Simulation summary

With mBEEF, we obtain for Ruddlesden–Popper Cr<sub>3</sub>Sr<sub>4</sub>O<sub>10</sub> ((001) plane strained biaxially by +1.6%) (remark: not the ground state) a density of states within about 0.4 eV of the Fermi energy of 0.443 states/eV per atom, a spin polarization P close to the Fermi level of 99.56 % and a largest atomic spin magnetic moment of 2.133 μB.